* τ4-Al3FeSi2 in Pbcn, Ga_Si defect, 1 out of 8: optB86b-vdW (remark: doubtful: it includes the strain energy of another functional's geometry) substitution energy 0.21 eV
* SrMgLaIn intermetallic in F-43m: r²SCAN+rVV10 density of states within about 0.2 eV of the Fermi level 0.628 states/eV per atom, mean Fermi velocity 3.522 10⁵ m/s
* calcium zirconium fluoride CaZrF6 in Cmme, Ca_Zr⁰ defect, 32-atom cell, μ_i = μ_i(pure element): BEEF-vdW (remark: doubtful: it includes the strain energy of another functional's geometry) formation energy 8.55 eV
* TaNbMo2S8 in Pmm2, neutral Ta-on-Mo antisite (site 2 of 2), 24-atom cell, from the pure elements: OFR2 (remark: doubtful: it includes the strain energy of another functional's geometry) formation energy -0.78 eV
* nickel palladium silicide Ni5PdSi3 in Amm2: DFT (PBEsol) formation energy -0.59 eV per atom
* ordered Cd0.2Hg0.8Se0.8Te0.2 in I-4m2: DFT (r2SCAN) formation energy -0.32 eV per atom
* BaPdInSn2 intermetallic in I4mm, (100) slab, 9.7 Å thick film: DFT (r2SCAN) work function 3.58 eV
* Sc6As5Se in C2/m, (010) slab, 17.2 Å thick film: DFT-LDA density of states within about 0.2 eV of the Fermi level 0.311 states/eV per atom
* Cd4Mg2Se2S3Te in Cm: PET-OMAD-S (machine-learned potential) shear modulus (Hill average) 15.01 GPa, Young's modulus (Hill average) 40.99 GPa, highest zone-centre vibration of the computed cell 348.1 cm⁻¹, energy of mixing from Mg2Cd4Se5Te and Mg2Cd4S5Te in the Cm structure -2.932 meV/atom, Poisson's ratio (Hill average) 0.365, longitudinal speed of sound in a polycrystal 3.937 km/s
* Au2Cu2Sn3Bi intermetallic in P3m1: PET-MAD-S 1.6 (machine-learned potential) volume 21.4 Å³ per atom
* Rh6NiPt intermetallic in Cmmm: r²SCAN+rVV10 (remark: doubtful) net magnetic moment 0.29 μB per atom
* Ni4CuAl5 in P4/mmm, (110) surface, 8.2 Å film: optB88-vdW work function 4.65 eV
* CrAl3 in P63/mmc, (0001) surface, 4.5 Å film: hybrid DFT (HSE06) (remark: doubtful: it includes the strain energy of another functional's geometry) surface energy 1.02 J/m²
* mercury thallium chloride HgTlCl in P4/nmm, (100) slab, 10.9 Å thick film: WC electron affinity 3.93 eV
* ordered In0.4Ga0.6As0.8Sb0.2 in Imm2: hybrid DFT (HSE06) computed band gap 0.65 eV
* WAl intermetallic in P4/nmm, (001) slab, 11.6 Å thick film: DFT (r2SCAN) surface energy 1.31 J/m²
* zirconium titanium niobium nitride ZrTiNbN3 in C2/c: DFT (PBEsol) volume 10.6 Å³ per atom
* Ti5V3Cr16 in P-43m: DFT (r2SCAN) computed band gap 0.00 eV
* ScAu3 intermetallic in Pmmn: rSCAN density of states within about 0.2 eV of the Fermi level 0.384 states/eV per atom
* AlB3P2As2 in P3m1: DFT (PBEsol) density of states within about 0.2 eV of the Fermi level 0.210 states/eV per atom, shear modulus (Hill average) 66.68 GPa, Young's modulus (Hill average) 167.4 GPa, elastic constant C11 185.8 GPa, elastic constant C12 47.80 GPa, elastic constant C13 75.95 GPa
* ScHfSn intermetallic in P4/nmm, (100) slab, 8.4 Å thick film: r²SCAN+SOC (remark: doubtful: it includes the strain energy of another functional's geometry) surface energy 1.65 J/m²
* Ti4CrAlN2 in P-6m2: DFT-LDA density of states within about 0.2 eV of the Fermi level 0.691 states/eV per atom, spin polarisation near the Fermi level 2.54 %, largest spin moment on one atom 2.360 μB
* ordered Hf0.5Zr0.5Fe2 in F-43m: v2-sregTM density of states within about 0.4 eV of the Fermi level 0.732 states/eV per atom, spin polarisation near the Fermi level -9.09 %, largest spin moment on one atom 1.882 μB
* Ga5InN5Sb in P3m1, V_Ga⁰ defect (site 5 of 5), 36-atom host supercell: DFT (r2SCAN) density of states within about 0.4 eV of the Fermi level 0.151 states/eV per atom